Pb3CdS2Se2 [Pmm2, #25] was studied in r²SCAN (remark: without LO-TO splitting), where its ω_max(Γ) equals 200 cm^-1.

InAgMg2Se4 [I-42m, #121] was studied in GGA-PBEsol (remark: without LO-TO splitting), where its ω_max(Γ) equals 276 cm^-1.

Within GGA-PBEsol, BiZnS2I [C2/m, #12] (remark: without LO-TO splitting) is found to have an ω_max(Γ) of 297 cm^-1.

Within PET-MAD-S 1.6 (machine-learned potential), Cd3HgZn3S7 [R3m] (remark: without LO-TO splitting) is found to have an ω_max(Γ) of 341 cm^-1.

Ni5Pt [P-6m2, #187] ((0001) plane strained biaxially by +0.75%) was studied in HSE (remark: doubtful; without LO-TO splitting), where its ω_max(Γ) equals 268 cm^-1.

Within SevenNet-l3i5 (machine-learned potential), BaCsCO3F [P-6m2, #187] (remark: without LO-TO splitting) is found to have an ω_max(Γ) of 1374 cm^-1.

Within GGA-PBEsol, Ag3Ni2Zr [P6/mmm, #191] (remark: without LO-TO splitting) is found to have an ω_max(Γ) of 336 cm^-1.

Within HISS, Sc2GeTe [P63/mmc, #194] (remark: without LO-TO splitting) is found to have an ω_max(Γ) of 285 cm^-1.

Within GGA-PBEsol, SnHgK2SSe3 [Cm, #8] (remark: without LO-TO splitting) is found to have an ω_max(Γ) of 300 cm^-1.

Within GGA-PBEsol, GaKMg2S4 [I-42m, #121] (remark: without LO-TO splitting) is found to have an ω_max(Γ) of 358 cm^-1.

Fe4SbAs [Imma, #74] was studied in PET-OMat-S (machine-learned potential) (remark: without LO-TO splitting), where its ω_max(Γ) equals 268 cm^-1.

Within GGA-PBEsol, Cu3Ru2Mo3 [Amm2, #38] (remark: without LO-TO splitting) is found to have an ω_max(Γ) of 258 cm^-1.